Calculated properties

| Compound | Symmetry | Method | Remark | Net magnetic moment [μB per atom] |
|---|---|---|---|---|
| InTe8TlY4 | R-3m | vdW-DF3-opt2 | - | 0.00 |
| CaB2C16 | Cmmm | r2SCAN | - | 0.00 |
| B6BeSiZr4 | P-6m2 | r2SCAN | - | 0.00 |
| CH2O2F2·HF | P-1 | r2SCAN+rVV10 | - | 0.00 |
| Li3GeSb3Te7 | P3m1 | r2SCAN | - | 0.00 |
| ScPt2Zn | I4/mmm | r2SCAN | - | 0.00 |
| Bi2OTa6 | P-4m2 | r2SCAN+rVV10 | - | 0.00 |
| C40 chromium disilicide | P6222 | r2SCAN | - | 0.00 |
| F6HoLu | Fm-3m | r2SCAN0 | 4f moments left out | 0.00 |
| Al2GaLiN4Sr | P42/m | r2SCAN+rVV10 | - | 0.00 |
| B6MgSc4 | Cmmm | r2SCAN | - | 0.00 |
| CaScHf2Ni2CuSn2Sb2 | R3m | r2SCAN | - | 0.00 |
| B2MgO6Si | R-3 | r2SCAN+U | - | 0.00 |
| AlBe2CN | R3m | r2SCAN | - | 0.00 |
| Ti4O5F | C2 | r2SCAN | - | 0.00 |
| IrTa3O9 | P6322 | r2SCANh | - | 0.00 |
| Ru7W | P-6m2 | r2SCAN | - | 0.00 |
| Ra2ThAu6 | P6/mmm | r2SCAN | - | 0.00 |
| SnSi5 | P-3m1 | r2SCAN | - | 0.00 |
| BiInSe2 | P4/mmm | r2SCAN+rVV10 | - | 0.00 |
| GeNiS | Pbca | r2SCAN+rVV10 | - | 0.00 |
| Ag2MgS4Sn | I-4 | r2SCAN | - | 0.00 |
| Pt6AsTe3 | R3m | r2SCAN | - | 0.00 |
| AgBi2I7 | P-1 | r2SCAN+rVV10 | - | 0.00 |